Simulation summary

DFT (LDA) gives ordered Ta2.5Nb1.5Au [#38] (remark: doubtful: it includes the strain energy of another functional's geometry) a mixing enthalpy with respect to Fmmm Ta4Au and Fmmm Nb4Au of -4.497 meV atom⁻¹.